DFT results

[r2SCAN on HSE06 geometries] cubic diamond (carbon), Be–vacancy pair (Be(C)–V(C)), charge -3, spin 1/2, about Cs symmetry, nucleus: C with 3 C at 1.51 to 1.53 Å and 1 Be at 1.78 Å, 2.96 Å from the atom with the most spin, mean of 2 alike (remark: in a test radical the isotropic part was over 25% off the all-electron value): isotropic ¹³C hyperfine coupling a = 44.7 MHz, axial ¹³C hyperfine coupling b (A∥ = a + 2b) = 7.86 MHz
[hybrid DFT (HSE06)] 4H-SiC in P63mc, Ga on Si's site next to Sc on Si's site, 4H polytype, charge -1, spin 1/2, on the hexagonal site of Si and the quasi-cubic site of Si, about Cs symmetry, nucleus: C with 3 Si at 1.84 to 1.85 Å and 1 Ga at 1.98 Å, 3.11 Å from the atom with the most spin, mean of 2 alike: isotropic ¹³C hyperfine coupling a = 4.61 MHz, axial ¹³C hyperfine coupling b (A∥ = a + 2b) = 3.30 MHz, net spin on the atom (in its Voronoi cell) = 0.029 electrons, net s spin on the atom (in its PAW sphere) = 0.001 electrons, net p spin on the atom (in its PAW sphere) = 0.017 electrons
[PBEsol on HSE06 geometries] wurtzite AlN in P63mc, C on N's site next to C on N's site, charge +1, spin 1/2, about Cs symmetry, nucleus: C with 1 C at 1.61 Å and 4 Al at 1.87 to 2.30 Å, part of the defect and with the most spin, mean of 2 alike (remark: this charge is never the stable one): isotropic ¹³C hyperfine coupling a = 11.1 MHz, axial ¹³C hyperfine coupling b (A∥ = a + 2b) = 28.1 MHz, net spin on the atom (in its Voronoi cell) = 0.299 electrons